First-principles data

Within optB88-vdW//rev-vdW-DF2, Ru(cymene) adsorbed on Ru(10-11) (cymene: p-cymene) (remark: the same calculation in rev-vdW-DF2 missed its lab check) is found to have a formation energy (against Ru(s), CH4(g) and H2(g)) of 6.64 eV.